DFT results

| Crystal | System | Theory | Remark | Thermodynamic energy threshold E_thr at 0 K [eV] |
|---|---|---|---|---|
| the gas-phase dissociative ionization e⁻ + SiMe3(OH) → SiMe2(OH)⁺ + CH3 + 2 e⁻ | - | ωB97M-V//ωB97X-D3(BJ) | not checked against measurements | 10.07 |
| F atom elimination from WF(NH2) upon gas-phase electron capture to leave the W(NH2)⁻ anion | - | ωB97M-V//ωB97X-D3(BJ) | not checked against measurements; a ground state's spin is unsure | 5.61 |
| gas-phase dissociative electron attachment e⁻ + ScH(OMe)2 → Sc(OMe)2 + H⁻ | - | r²SCAN-D4//ωB97X-D3(BJ) | not checked against measurements | 2.28 |
| the gas-phase dissociative ionization e⁻ + InCl3(OMe2) → InCl2(OMe2) + Cl⁺ + 2 e⁻ | - | r²SCAN-D4//ωB97X-D3(BJ) | not checked against measurements | 16.92 |
| F⁻ formation from gaseous XeF2 by electron-induced ion-pair dissociation, leaving XeF⁺ | - | PBE0-D3(BJ)//ωB97X-D3(BJ) | not checked against measurements | 9.62 |
| dissociative electron ionisation of an isolated NbS molecule (products: Nb, S⁺, 2 e⁻) | - | ωB97M-V//ωB97X-D3(BJ) | not checked against measurements | 15.56 |
| H atom elimination from AcOH upon gas-phase electron capture to leave the OAc⁻ anion | parent molecule: acetic acid | B2GP-PLYP-D3(BJ)//ωB97X-D3(BJ) | not checked against measurements | 1.36 |
| gas-phase dissociative electron attachment e⁻ + nBuOH → CH3CH2CH2CH2O + H⁻ | parent molecule: 1-butanol | ωB97M-V//ωB97X-D3(BJ) | not checked against measurements | 3.56 |
| gas-phase DEA reaction C2F5CH=CH2 + e⁻ → CH2CHCF2CF2 + F⁻ | parent molecule: 3,3,4,4,4-pentafluoro-1-butene | ωB97M-V//ωB97X-D3(BJ) | not checked against measurements | 2.07 |
| gas-phase ion-pair formation e⁻ + EtCp → C5H4⁻ (SMILES [C]1C=CC=C1) + C2H5⁺ + e⁻ | parent molecule: ethylcyclopentadienyl radical | CCSD(T)//ωB97X-D3(BJ) | not checked against measurements | 10.76 |
| gas-phase dissociative ionization e⁻ + TeHMe → TeMe⁺ + H + 2 e⁻ | - | ωB97M-V//ωB97X-D3(BJ) | not checked against measurements | 11.02 |
| formation of rearranged CH3OCHF⁻ and neutral F by DEA to CHF2OCH3 in the gas phase | parent molecule: difluoromethyl methyl ether | PBE0-D3(BJ)//ωB97X-D3(BJ) | not checked against measurements | 2.32 |
| gas-phase ion-pair formation e⁻ + MoCp2Br → MoCpBr⁺ + Cp⁻ + e⁻ | - | r²SCAN-D4//ωB97X-D3(BJ) | not checked against measurements | 8.22 |
| gas-phase ion-pair formation e⁻ + Mo(NtBu)2H2 → Mo(NtBu)2H⁺ + H⁻ + e⁻ | - | PBE0-D3(BJ)//ωB97X-D3(BJ) | not checked against measurements | 8.87 |
| gas-phase dissociative ionization e⁻ + SiCl3(OSiMe3) → SiCl2(OSiMe3)⁺ + Cl + 2 e⁻ | - | r²SCAN-D4//ωB97X-D3(BJ) | not checked against measurements | 11.76 |
| the gas-phase dissociative electron attachment e⁻ + Ni(NH3) → Ni⁻ + NH3 | - | PBE0-D3(BJ)//ωB97X-D3(BJ) | not checked against measurements; a ground state's spin is unsure | -0.32 |
| dissociative electron ionisation of an isolated SiOF2 molecule giving neutral SiF2, O⁺ and 2 outgoing electrons | - | r²SCAN-D4//ωB97X-D3(BJ) | not checked against measurements | 19.11 |
| gas-phase dissociative ionization e⁻ + Si(nPr)(OMe) → Si(OMe) + nPr⁺ (rearranged) + 2 e⁻ | - | r²SCAN-D4//ωB97X-D3(BJ) | not checked against measurements | 9.96 |
| the gas-phase dissociative electron attachment e⁻ + TiCl(OH) → Ti(OH)⁻ + Cl | - | B2GP-PLYP-D3(BJ)//ωB97X-D3(BJ) | not checked against measurements | 4.52 |
| gas-phase dissociative electron attachment e⁻ + InMe2(O2CH) → InMe(O2CH) + CH3⁻ | - | r²SCAN-D4//ωB97X-D3(BJ) | not checked against measurements | 2.62 |
| gas-phase dissociative electron attachment e⁻ + Mo(iPrCp)H2 → Mo(iPrCp)H⁻ + H | - | r²SCAN-D4//ωB97X-D3(BJ) | not checked against measurements; a ground state's spin is unsure | 1.85 |
| gas-phase dissociative electron attachment e⁻ + BH3(py) → BH2(py)⁻ + H | py: pyridine | B2GP-PLYP-D3(BJ)//ωB97X-D3(BJ) | not checked against measurements | 2.53 |
| the gas-phase dissociative ionization e⁻ + PO2H → P(O)H + O⁺ + 2 e⁻ | - | B2GP-PLYP-D3(BJ)//ωB97X-D3(BJ) | not checked against measurements | 19.42 |
| the gas-phase dissociative electron attachment e⁻ + AlH2(iPr) → AlH(iPr)⁻ + H | - | CCSD(T)//ωB97X-D3(BJ) | not checked against measurements | 2.46 |
| reaction W(CO)5(OH2)(g) + e⁻ → W(CO)4(OH2)⁺(g) + CO(g) + 2e⁻ | - | r²SCAN-D4//ωB97X-D3(BJ) | not checked against measurements | 9.46 |
| gas-phase DEA channel PdO(OH) + e⁻ → PdO⁻ + OH | - | B2GP-PLYP-D3(BJ)//ωB97X-D3(BJ) | not checked against measurements; spin-contaminated | 1.36 |
| gas-phase dissociative ionization e⁻ + MoOCl(OMe) → MoCl(OMe) + O⁺ + 2 e⁻ | - | PBE0-D3(BJ)//ωB97X-D3(BJ) | not checked against measurements | 20.33 |
| the gas-phase dissociative electron attachment e⁻ + RuF(NH2) → RuF⁻ + NH2 | - | B2GP-PLYP-D3(BJ)//ωB97X-D3(BJ) | not checked against measurements | 2.04 |
| gas-phase dissociative ionization e⁻ + Sc(OMe) → Sc + OCH3⁺ (rearranged) + 2 e⁻ | - | ωB97M-V//ωB97X-D3(BJ) | not checked against measurements; unsure, as CCSD(T) disagrees | 11.52 |
| gas-phase dissociative ionization e⁻ + ZrMeCl → ZrMe⁺ + Cl + 2 e⁻ | - | PBE0-D3(BJ)//ωB97X-D3(BJ) | not checked against measurements; a ground state's spin is unsure | 11.38 |
| dissociative electron ionisation of an isolated PtBr4 molecule giving neutral PtBr3, Br⁺ and 2 outgoing electrons | - | PBE0-D3(BJ)//ωB97X-D3(BJ) | not checked against measurements; a ground state's spin is unsure | 13.42 |
| dissociative ionization of gas-phase RuHF by electron impact to give RuF⁺ + H + 2e⁻ | - | PBE0-D3(BJ)//ωB97X-D3(BJ) | not checked against measurements; a ground state's spin is unsure | 10.88 |